Calculated properties

[rev-vdW-DF2] Ge(100)-(2×1):H,OH (one of each per dimer, OH at the same end of every dimer in a row), band of the Ge-O stretch of O bonded to Ge and Hf (mixed with the Hf-O stretch of O bonded to Ge and Hf; the lower in wavenumber of 2 such; one mode per cell) at the reacting site after the step O-H* + Hf(NMe2)4 → O-Hf(NMe2)3* + HNMe2, simulation cell of 1.3 nm² (remark: the product may have lower forms): ω_harm = 311 cm⁻¹
[HSE06 at r2SCAN's lattice] HfZrO4 (space group Pc), W on Hf's site next to interstitial H, polar orthorhombic phase, Hf and Zr in alternate (001) planes, charge +1, C1 symmetry, local vibrational mode: the 3rd highest of 3, a bend or wag of H across its bond to O (remark: may lie within the host's longitudinal optical band): harmonic vibrational wavenumber = 834 cm⁻¹
[rev-vdW-DF2] bare Al(111), band of the antisymmetric C-H stretch of CH3 bonded to N (4 modes per cell) at the reacting site before the step SiMe3* → SiMe2* + Me* (earlier: SiMe3(NMe2) dissociates at its bond to NMe2), 1.1 nm² cell (remark: such values missed their lab check in r2SCAN+rVV10): harmonic band position averaged over modes with intensities as weights = 2968 cm⁻¹
[r2SCAN+rVV10] OH-terminated α-cristobalite SiO2(101) with 4.9 single Si-OH groups per nm², band of the O-C stretch of CH2 bonded to C and O (mixed with the C-C stretch of CH3 bonded to C; one mode per cell) at the reacting site after the step O-H* + SiMe3(OEt) → O-SiMe2(OEt)* + CH4, simulation cell of 1.6 nm² (remark: such values missed their lab check in r2SCAN+rVV10; the product may have lower forms): ω_harm = 1051 cm⁻¹
[r2SCAN+rVV10] InGaZnO4 (amorphous, surface OH: 6.9 nm⁻²), loss peak (mostly the O-H stretch of OH bonded to Al and In) in the infrared difference spectrum (after less before, reacting groups only, field normal to the surface, 20 cm-1 line width) of the step O-H* + O-AlMe2* → (O)2AlMe* + CH4 (earlier: AlMe3 monomer binds at O-H and loses Me as CH4), simulation cell of 1.2 nm² (remark: such values missed their lab check in r2SCAN+rVV10; one small patch, and a learned potential made the glass; noisy force constants; the product may have lower forms): ω_harm = 3839 cm⁻¹
[DFT-r2SCAN] zinc-blende InP (space group F-43m), H-H pair (H_{i}–H_{i}), charge 0, D2d symmetry, local vibrational mode: the 3rd highest of 3, mainly a rattling of the whole H2 molecule: harmonic vibrational wavenumber = 551 cm⁻¹, harmonic vibrational frequency (64-site supercell, single k-point) = 564 cm⁻¹, harmonic vibrational frequency of the doubly deuterated defect (both H → D) = 399 cm⁻¹
[r2SCAN+rVV10] Si(100)-(2×1):H with one H bonded to each Si of every dimer, band of the skeletal bend at Si bonded to B and three Si (mixed with the torsion of BH2 bonded to B; motion of the slab's own bonds; one mode per cell) at the reacting site after the step Si-H* + B2H6 → Si-B2H5* + H2, simulation cell of 1.2 nm² (remark: the product may have lower forms): ω_harm = 461 cm⁻¹, harmonic band position after H → D exchange = 397 cm⁻¹
[HSE06 at r2SCAN's lattice] rhombohedral LaAlO3 (space group R-3c), N on O's site next to Si on Al's site, charge +4, C1 symmetry, local vibrational mode: the 3rd highest of 5 found about its light atoms, shared by the defect's N and Si (remark: its lab check passed, but had no case like this): harmonic vibrational wavenumber = 1027 cm⁻¹
[rev-vdW-DF2] bare ruthenium (0001) substrate, band of the C-H stretch of CH3 bonded to N (the higher in wavenumber of 2 such; 2 modes per cell) at the reacting site before the step SiMe3* → SiMe2* + Me* (earlier: SiMe3(NMe2) dissociates at its bond to NMe2), simulation cell of 1.0 nm² (remark: such values missed their lab check in r2SCAN+rVV10): harmonic band position averaged over modes with intensities as weights = 2888 cm⁻¹
[rev-vdW-DF2] uncovered GaN(10-10), band of the rock of CH3 bonded to N (the 2nd highest in wavenumber of 3 such; one mode per cell) at the reacting site after the step SiMe3(NMe2) → SiMe3* + NMe2*, simulation cell of 1.0 nm² (remark: the product may have lower forms): ω_harm = 1067 cm⁻¹
[HSE06 at r2SCAN's lattice] zinc-blende SiGe, B-O pair (B_{Si}–O_{i}), an ordered alloy, charge -1, C1 but nearly Cs symmetry, local vibrational mode: the 2nd highest of 6, mainly a stretch of Ge-B (remark: the structure may be metastable in r2SCAN): harmonic vibrational frequency (64-site supercell, single k-point) = 616 cm⁻¹
[PBEsol at r2SCAN's lattice] 4H-SiC (space group P63mc), P-N pair (P_{Si}–N_{i}), 4H polytype, charge +1, C1 symmetry, local vibrational mode: the 3rd highest of 4 (remark: may lie within the host's longitudinal optical band): harmonic vibrational wavenumber = 984 cm⁻¹
[DFT-r2SCAN] zinc-blende AlAs, Be-H pair (Be_{Al}–H_{i}), charge 0, C3v symmetry, local vibrational mode: the highest of 5, mainly a stretch of As-H: harmonic vibrational wavenumber = 2113 cm⁻¹, harmonic vibrational frequency (64-site supercell, single k-point) = 2105 cm⁻¹, harmonic vibrational frequency of the deuterated defect (H → D) = 1503 cm⁻¹
[rev-vdW-DF2] hydroxylated m-HfO2(-111) surface (OH coverage: 2.3 nm⁻² terminal, 2.3 nm⁻² bridging), band of the Al-C stretch of CH3 bonded to Al (mixed with the skeletal bend at Al bonded to two C and two O; rock of CH3 bonded to Al; one mode per cell) at the reacting site after the step O-H* + AlMe3 → O-AlMe2* + CH4, simulation cell of 1.3 nm² (remark: such values missed their lab check in r2SCAN+rVV10; the product may have lower forms): ω_harm = 657 cm⁻¹
[DFT-r2SCAN] cubic Y2O3 (space group Ia-3), Ge-N pair (Ge_{Y}–N_{O}), charge +3, C1 symmetry, local vibrational mode: the highest of 2, mainly a stretch of O-N (remark: its lab check passed, but had no case like this): harmonic vibrational wavenumber = 1078 cm⁻¹, harmonic frequency ω with nitrogen-15 substituted for the defect's nitrogen-14 atom = 1060 cm⁻¹, harmonic vibrational frequency with ¹⁸O substituted for ¹⁶O at an O site 1.37 Å from the defect N atom = 1049 cm⁻¹
[HSE06 at r2SCAN's lattice] CuAu-type GaInAs2, Si-H pair (Si_{In}–H_{i}), In and Ga in alternate (001) planes (the real alloy is mostly random), charge 0, Cs symmetry, local vibrational mode: the 2nd highest of 5, a bend or wag of H across its bond to Si: harmonic vibrational frequency (64-site supercell, single k-point) = 898 cm⁻¹